formula  symmetry  case  method  remark  axial ⁹¹Zr hyperfine coupling b (A∥ = a + 2b) [MHz]
m-O2Zr  -  interstitial O, charge +1, spin 1/2, about C1 symmetry, nucleus: Zr with 7 O at 2.07 to 2.27 Å, 3.25 Å from the atom with the most spin  DD-PBE0 on HSE06 geometries  this charge is never the stable one; the isotropic part lacks core polarization  -0.37
ordered Hf0.5Zr0.5O2  Pc  substitutional F impurity at the O site, polar orthorhombic phase, Hf and Zr in alternate (001) planes, charge 0, spin 1/2, on the O site with 1 Hf and 2 Zr at a mean 2.11 Å, about C1 symmetry, nucleus: Zr with 6 O at 2.11 to 2.39 Å and 1 F at 2.20 Å, with the most spin  r²SCAN on HSE06 geometries  hardly checked against measurements for such a metal; the orbital term is left out, and may be large; the isotropic part lacks core polarization; in a test radical the isotropic part was over 25% off the all-electron value  -10.9